Calculated properties

Calculations on a (11-20)-oriented surface of trigonal Cd2ZnS3 (cadmium zinc sulfide) (P3m1, No. 156) (d_slab = 8.1 Å) with Stillinger-Weber (force field) yield a surface energy γ of 0.97 J m⁻².
Calculations on a neutral In-on-Ga antisite in CuAu-I ordered InGaAs2 (P-4m2) (32-atom cell, from the pure elements) with MACE-MPA-0 (machine-learned potential) yield an energy of formation of 0.18 eV.
With LDA, we obtain for cubic Ru (111) (Fm-3m, No. 225) (d_slab = 11.0 Å) a DOS within ~0.2 eV of EF of 1.297 states/eV per atom.
Calculations on a two-dimensional crystal of monoclinic BiGaTa2Se8 (bismuth gallium tantalum selenide) (P2, No. 3) (1L) with optB88-vdW yield an IP of 5.86 eV.
Calculations on neutral As on the P site (site 3 of 4) in monoclinic GaIn4P4As (Cm, No. 8) (30-atom supercell, referenced to the pure elements) with LDA (remark: doubtful: it includes the strain energy of another functional's geometry) yield an energy of formation of -0.18 eV.
With PET-OMat-S (machine-learned potential), we obtain for Na6MnCl8 (Fm-3m) a Hill shear modulus of 12.20 GPa, a Young's modulus E in the Hill approximation of 30.72 GPa, a C11 of 40.07 GPa, a C12 of 11.87 GPa, a C44 of 11.07 GPa and a Poisson's ratio νH in the Hill approximation of 0.259.
Calculations on WMoGe2Si2 (P4mm) with PBE yield a volume per atom of 14.5 Å3/atom.
With PBEsol, we obtain for hcp Tc (0001) (P6_3/mmc, No. 194) (d_slab = 8.8 Å) a surface energy γ of 2.54 J m⁻².
With PBE, we obtain for N replacing O (site 2 of 4) in monoclinic HfSi3O8 (P2/m, No. 10) (12.5% N doping) (remark: doubtful) a largest atomic spin magnetic moment of 0.268 Bohr magnetons.
Calculations on Sb replacing Mg in orthorhombic CaMgF4 (calcium magnesium fluoride) (Cmmm, No. 65) (1-in-4 replacement) with PBE yield a substitutional energy of 5.81 eV.
With r2SCAN, we obtain for α-Ti3O5 a DOS within ~0.4 eV of EF of 0.391 states/eV per atom, a DOS spin polarization near EF of 77.36 % and a largest atomic spin magnetic moment of 0.652 Bohr magnetons.
Calculations on a neutral Sb vacancy in tetragonal Mn2Na2AsSb (P4mm, No. 99) (24-atom supercell, referenced to the pure elements) with SevenNet-0 (machine-learned potential) yield an energy of formation of 1.97 eV.
Calculations on the (110) surface of CoNiGeSi (Pmm2) (4.4 Å film) with PBEsol yield a surface energy γ of 1.30 J m⁻².
With PW91, we obtain for tetragonal zircon BiVO4 (I41/amd) a computed Eg of 2.46 eV.
With LDA, we obtain for monoclinic Bi4Se3SI4 (Pm, No. 6) a conduction-band effective mass of 0.27 m₀.
With PBEsol, we obtain for a (001) thin film of Pb (≈7 Å thick, Pb → Sb substitution at the outermost Pb sites) a mean NN distance of 3.362 Å, a geometric thickness (center to center of the outermost atoms) of 4.568 Å and a minimum distance d_min from a substitution site to any atom in the rest of the slab of 3.362 Å.